{"formula": "polar Pca2₁ phase of ZrO₂ with 6.25 cat.% Ga and compensating vacancies on 1.56% of O sites", "case": "-2% biaxially strained (001) film, disorder represented by a single Zr₃₀Ga₂O₆₃ SQS, concerted polarization flip via Pbcm as the oxygens pass between cations from one side of their plane to the other", "xc": "DFT (PBEsol)", "remark": "not checked against measurements", "switching barrier [meV per formula unit]": 109.2, "energy of the reversed state relative to the start, with the dopants left in place [meV per formula unit]": 10.7, "spontaneous polarization (half the charge switched along c) [μC/cm²]": 69.8}
{"formula": "indium phosphide", "case": "iridium at the indium position, lowest-energy configuration for each charge state", "xc": "HSE06 hybrid DFT", "remark": "the spin is unsure", "change in formation energy at a hydrostatic volume change of -1.5% (charge -1, Fermi level at the valence band top) [meV]": -100, "change in formation energy at a hydrostatic volume change of +1.5% (charge -1, Fermi level at the valence band top) [meV]": 96, "change in formation energy at -2% biaxial strain in the (001) plane in the most favourable orientation (charge -1, Fermi level at the valence band top) [meV]": -201, "change in formation energy at +2% biaxial strain in the (001) plane in the most favourable orientation (charge -1, Fermi level at the valence band top) [meV]": -9, "change in formation energy at -1% strain under uniaxial stress along [110] in the most favourable orientation (charge -1, Fermi level at the valence band top) [meV]": -82, "change in formation energy at +1% strain under uniaxial stress along [110] in the most favourable orientation (charge -1, Fermi level at the valence band top) [meV]": -3}
{"formula": "the reaction Si3H8* → SiH3SiH2* + SiH3* on Si-terminated Mo3Si(110) precovered with 17.0 O per nm²", "case": "1.35 nm² cell", "xc": "harmonic transition-state theory on r²SCAN+rVV10//rev-vdW-DF2", "remark": "the same calculation in rev-vdW-DF2 missed its lab check on clean surfaces' barriers; the surface itself rearranges; the layer rearranges into a lower form than its reference; an adsorbed state may be short-lived; it may split as it lands; the layer has a lower arrangement that the search missed; the program warned about an electronic state; counts from the reactant's rearranged layer; the top may be too high, as its layer is in a higher form than the reactant's; the search may have missed a lower arrangement of the layer; may include a further rebuilding of the surface; no saddle, and the path may rise further", "log10 of the forward rate constant in s⁻¹ (200 °C)": -18.9, "log10 of the forward rate constant in s⁻¹ (300 °C)": -13.1, "log10 of the forward rate constant in s⁻¹ (400 °C)": -9.1}
{"formula": "dissociation of H₂O* into OH* and H* on the Si-terminated HfSi(210) surface (lattice parameters b < c < a)", "xc": "optB88-vdW//rev-vdW-DF2", "remark": "the same calculation in rev-vdW-DF2 missed its lab check", "activation barrier from the adsorbed reactant [eV]": 0.57, "energy of the transition state relative to the gas-phase reactant [eV]": -0.41}